Calculated properties

orthorhombic BaPbZr₂O₆ in Pmm2, +3% [001] uniaxial strain, lateral dimensions fixed
functional: DFT (LDA)
longest Ba bond length in the first coordination shell: 3.209 Å